Simulation summary

- MgCd3Te4 (I-42m), Ga substituting for Cd (site 1 of 2), 1 in 12: PBE0 largest atomic spin magnetic moment 0.216 Bohr magnetons
- Pt5AgZn6 (Cmmm): r²SCAN calculated E_gap 0.00 eV
- SO3 (sulfur trioxide) (P2_1/c), H_{O} (site 1 of 3), on 1 of 24 sublattice sites: r²SCAN (remark: doubtful: it includes the strain energy of another functional's geometry) energy of substitution 2.46 eV
- Mg-Zn-Ga compound Mg6ZnGa (C2/m): r²SCAN unit-cell parameter a 6.220 Å, lattice parameter b 6.220 Å, lattice parameter c 8.952 Å
- Ac2La4O8IBr (I4/mmm): GGA-PBEsol harmonic average of the effective mass of holes over crystal directions 1.653 m₀, energy of mixing ΔE_mix (reference states: AcLa2O4I and AcLa2O4Br, both in space group P4/mmm) 0.940 meV/atom
- lanthanum lutetium scandium selenide LaLuSc2Se6 (P3m1), neutral La_{Sc} (site 2 of 2), simulation box of 30 atoms: WC calculated largest energy gap near the Fermi level 0.844 eV, calculated highest occupied to lowest unoccupied eigenvalue gap 0.844 eV
- tantalum selenide Ta7Se12 (C2/m), 2D slab, number of layers: 1: rev-vdW-DF2 electronic density of states near the Fermi level (within about 0.2 eV) 0.489 states/eV per atom
- Pt-Au-Zn compound PtAu2Zn (P4/mmm), In_{Au}, on 1 of 16 sublattice sites: r²SCAN electronic density of states near the Fermi level (within about 0.4 eV) 0.204 states/eV per atom
- Ag7Sn (Fm-3m), neutral Ag interstitial, 32-atom cell, Sn-rich: r2SCAN+rVV10+SOC defect formation energy 3.20 eV
- strontium chromium phosphide SrCr2P2 (I4/mmm), La_{Sr}, on 1 of 5 sublattice sites: r²SCAN energy of substitution -0.72 eV
- D022 vanadium trialuminide, Sn_{Al} (site 2 of 2), on 1 of 27 sublattice sites: DFT-LDA (remark: doubtful: it includes the strain energy of another functional's geometry) energy of substitution 1.15 eV
- Ag-Cu compound Ag5Cu, film with its surfaces parallel to the (010) planes, t_film ≈ 8 Å, surface ∥ parent {11-20}_hex, Cd replacing the outermost Ag: BEEF-vdW electronic density of states near the Fermi level (within about 0.2 eV) 0.307 states/eV per atom